| Formula | Space group | Functional | Remark | E_f [eV per atom] |
|---|---|---|---|---|
| PbHg3Te4 | Cm | PBEsol | doubtful: a label or description may not fit the structure that was computed | -0.09 |
| MnBSi | P21/m | r²SCAN | - | -0.23 |
| Ti3Nb2VGeSi2 | Amm2 | r²SCAN | - | -0.60 |
| Ca3MgZn3 | Imm2 | WC | - | -0.13 |